Ni5Ge3 (I4/mmm, no. 139)
functional: r²SCAN
density ρ: 9.02 g/cc
energy above the convex hull of competing phases: 194 meV per atom
cohesion energy: 4.44 eV/atom
N(EF): 0.47 per eV per atom

Hf8N (Pnnm), (031) surface
functional: r²SCAN
surface energy: 2.2 J/m^2

Ca4H5(NH)(NH2) (Cm)
functional: r²SCAN
ε∞ (r2SCAN): 3.72

Co3Si (P6_3/mmc, no. 194), dilute Cu solute
functional: r²SCAN
ΔH_sol(Cu): -0.09 eV
dissolution energy of copper at saturation: -0.09 eV
volume change per Cu solute atom: 3.5 Å3
heat of solution at saturation minus that from the element: 0.00 eV

(110)-oriented Ta2TiN5 surface (Cmcm, no. 63)
functional: r²SCAN
surface energy: 0.2 J/m^2

RbVO3 (Pbcm)
functional: r²SCAN
density ρ: 3.56 g/cc
energy above the convex hull of competing phases: -20 meV per atom
cohesion energy: 5.33 eV/atom

TlAg2Cu2Na7As4 (P1, no. 1)
functional: r2SCAN+rVV10
density ρ: 4.82 g/cc
energy above the convex hull of competing phases: 25 meV per atom
cohesion energy: 2.70 eV/atom

Sc15GdBa16O40 (Pm, no. 6)
functional: r²SCAN
density ρ: 5.35 g/cc
energy above the convex hull of competing phases: 25 meV per atom
cohesion energy: 6.34 eV/atom